First-principles data

According to HSE06 ΔSCF on r2SCAN geometries, a Zn atom (neighbours O at 1.89, 1.92, 1.98 and 2.06 Å; nearest metal Zn at 3.00 Å; 2.43 Å from the defect) at interstitial H (charge +1; as a hydroxyl; nearest metals Ga at 2.3 Å, Zn at 2.4 Å, Ga at 2.4 Å, Ga at 2.6 Å and Zn at 2.7 Å) in amorphous Ga-Zn mixed oxide with a molar Ga-to-Zn ratio of 1:2 (remark: not checked against measurements; a learned potential made the glass; without the cell's charged background, about 0.2 eV higher per unit of positive charge) has a core-level Zn 2p binding-energy shift (relative to its element's mean in the defect-free film) of 0.13 eV.

At the HSE06 ΔSCF on r2SCAN geometries level, a Zn atom (with a share of the trapped electrons; neighbours O at 2.05, 2.14 and 2.26 Å; nearest metal Zn at 2.42 Å; 4.21 Å from the defect) at an O vacancy holding one H (charge -1; as H on metal; the missing O was bonded to 1 Ga and 2 Zn; nearest metals Ga at 1.7 Å, Zn at 2.0 Å, Zn at 2.3 Å, Zn at 2.8 Å and Ga at 3.6 Å) in amorphous Ga-Zn mixed oxide with a molar Ga-to-Zn ratio of 1:1 (remark: not checked against measurements; a learned potential made the glass; it may ionize in a larger cell; metals trap two of the electrons; without the cell's charged background, about 0.2 eV higher per unit of positive charge) shows a core-level Zn 2p binding-energy shift (relative to its element's mean in the defect-free film) of -0.34 eV.

At the r2SCAN ΔSCF level, a Zn atom (neighbours O at 1.89, 2.06 and 2.08 Å; H at 1.74 Å; nearest metal Zn at 2.94 Å; 1.74 Å from the defect) at an O vacancy holding two H (charge +2; as one H on metal and a hydroxyl; the missing O was bonded to 1 In and 2 Zn; nearest metals Zn at 1.7 Å, In at 2.1 Å, Zn at 2.5 Å, In at 3.4 Å and In at 3.5 Å) in amorphous In-Zn mixed oxide with a molar In-to-Zn ratio of 2:1 (remark: not checked against measurements; a learned potential made the glass; without the cell's charged background, about 0.2 eV higher per unit of positive charge) shows a core-level Zn 2p binding-energy shift (relative to its element's mean in the defect-free film) of 0.82 eV.

According to r2SCAN ΔSCF, a Zn atom (with a share of the trapped electrons; neighbours O at 2.01, 2.05, 2.06 and 2.29 Å; nearest metal Zn at 2.63 Å; 1.67 Å from the defect) at an O vacancy with one H 2.5 Å away (charge -1; as H on metal; the missing O was bonded to 1 In and 3 Zn; the metals nearest to the vacant site are Zn at 1.5 Å, Zn at 1.7 Å, In at 2.1 Å, Zn at 2.1 Å and Zn at 3.1 Å) in amorphous In-Zn mixed oxide with a molar In-to-Zn ratio of 1:3 (remark: not checked against measurements; a learned potential made the glass; it may ionize in a larger cell; metals trap two of the electrons, and in HSE06 such forms are almost never as stable as charge +1; without the cell's charged background, about 0.2 eV higher per unit of positive charge) has a core-level Zn 2p binding-energy shift (relative to its element's mean in the defect-free film) of 0.08 eV.